Calculated properties

r2SCAN+rVV10 predicts that layered hexagonal (held flat) Al0.75Sc0.25N with La on 8.33% of the cation sites (clamped to the wurtzite phase's (0001) plane at -1% biaxial strain, one quasi-random Al32Sc12La4N48 cell) has an Al effective coordination number of 3.3, a mean Al bond length of 1.831 angstrom, a La effective coordination number of 4.0, a mean La bond length of 2.250 angstrom, a Sc effective coordination number of 3.8 and a mean Sc bond length of 2.023 angstrom.
r2SCAN+rVV10 predicts that layered hexagonal (held flat) AlN with In on 8.33% of the cation sites (clamped to the wurtzite phase's (0001) plane at +3% biaxial strain, one quasi-random Al44In4N48 cell) has an Al effective coordination number of 4.0, a mean Al bond length of 1.893 angstrom, an In effective coordination number of 4.5, a mean In bond length of 2.103 angstrom, a N effective coordination number of 3.9 and a mean N bond length of 1.903 angstrom.